Within HISS, carbon replacing oxygen in monoclinic HfO2 (space group P21/c, No. 14) (at the O site with 3 Hf neighbors (average distance 2.08 Å), spin moment 0 μB in the +4 charge state and 1 μB in the +3 charge state, with the +4 charge state in a metastable structure) (remark: it has rearranged away from the named sites; such values missed their lab check) is found to have an emission width at 0 K (electron capture at charge +4) of 0.58 eV.